Formula  System  Functional  Remark  Result
Si(001)-2×1 surface without adsorbates  band of the antisymmetric Si-H stretch of SiH2 bonded to Ge and Si (mixed with the Si-H stretch of SiH2 bonded to Si; one mode per cell) at the reacting site after the step Si2H6(g) → Si2H5* + H* (at the two atoms of one dimer (bare Si and bare Ge)), cell covering 2.4 square nanometres  rev-vdW-DF2  the product may have lower forms  mean length of the stretching bonds 1.496 Å
hydroxylated α-cristobalite SiO$_{2}$(101) (single silanols, 4.9 OH/nm²)  band of the symmetric C-H stretch of CH3 bonded to O (2 modes per cell) at the reacting site after the step O-H* + Si(nPr)(OMe)3 → O-Si(nPr)(OMe)2* + MeOH, cell covering 1.6 square nanometres  DFT-PBEsol  the product may have lower forms  mean length of the stretching bonds 1.104 Å
α-Al$_{2}$O$_{3}$(0001) (hydroxylated, bridging OH: 15.3 nm⁻²)  band of the O-H stretch of hydrogen-bonded OH bonded to two Al (one mode per cell) at the reacting site after the step O-H* + SiMe2(NMe2)2 → O-SiMe2(NMe2)* + HNMe2, cell covering 1.4 square nanometres  rev-vdW-DF2  the product may have lower forms  mean length of the stretching bonds 1.003 Å
β-Si3N4(0001) with 6.0 NH2 and 6.0 NH per nm²  band of the antisymmetric Si-N stretch of NH bonded to two Si (one mode per cell) at the reacting site after the step N-H* + SiMe3(NMe2) → N-SiMe2(NMe2)* + CH4, 1.5 nm² cell  DFT-PBEsol  the product may have lower forms  mean length of the stretching bonds 1.727 Å
OH-covered monoclinic HfO$_{2}$($\bar{1}$11) (2.3 terminal OH nm⁻², 2.3 bridging OH nm⁻²)  band of the Hf-O stretch of OH bonded to two Hf (mixed with the skeletal bend at Hf bonded to three Cl and three O; one mode per cell) at the reacting site after the step O-H* + HfCl4 → O-HfCl3* + HCl, cell covering 1.3 square nanometres  rev-vdW-DF2  the product may have lower forms  mean length of the stretching bonds 2.159 Å
otherwise H-saturated Ge(110) surface  band of the Si-H stretch of SiH bonded to Ge (mixed with the Ge-H stretch of GeH bonded to three Ge; one mode per cell) at the reacting site after the step SiH3* → SiH* + H2(g) (at two bonded surface atoms (Ge-SiH3 and Ge-H)), cell covering 1.4 square nanometres  rev-vdW-DF2  the product may have lower forms  mean length of the stretching bonds 1.527 Å
AlN(10$\bar{1}$0) with all Al on-top sites singly occupied by NH$_{2}$ and all N on-top sites by H  band of the symmetric N-H stretch of weakly hydrogen-bonded NH2 bonded to Al (2 modes per cell) at the reacting site before the step N-H* + SiMe3(NMe2) → N-SiMe3* + HNMe2, cell covering 0.9 square nanometres  r²SCAN+rVV10  -  mean length of the stretching bonds 1.015 Å; Cartesian force constant between the bond's two atoms (along the bond) 40.4 eV/Å²; hydrogen-bond length from H to N 2.23 Å
hydroxylated wurtzite ZnO(0001) surface at a bridging OH coverage of 5.6 nm⁻²  band of the symmetric C-H stretch of CH3 bonded to Si (3 modes per cell) at the reacting site after the step O-H* + SiMe3(NMe2) → O-SiMe3* + HNMe2, cell covering 1.1 square nanometres  r²SCAN+rVV10  the slab has an unscreened polarization field; the product may have lower forms  mean length of the stretching bonds 1.096 Å; Cartesian force constant between the bond's two atoms (along the bond) 29.6 eV/Å²
bare Ru(0001)  band of the symmetric Si-C stretch of CH3 bonded to Ru and Si (mixed with the skeletal bend at Ru bonded to C, 9 Ru and Si; one mode per cell) at the reacting site before the step Cl* + SiMe3* → SiMe3Cl (earlier: SiMe3Cl dissociates at its bond to Cl), 1.0 nm² cell  rev-vdW-DF2  -  mean length of the stretching bonds 1.933 Å
hydroxylated bixbyite In2O3(111), with 3.4 bridging OH per nm²  band of the O-H stretch of weakly hydrogen-bonded OH bonded to three In (the higher in wavenumber of 2 such; one mode per cell) at the reacting site after the step O-H* + HfCl4 → O-HfCl3* + HCl, 1.8 nm² cell  DFT-PBEsol  the product may have lower forms  mean length of the stretching bonds 0.988 Å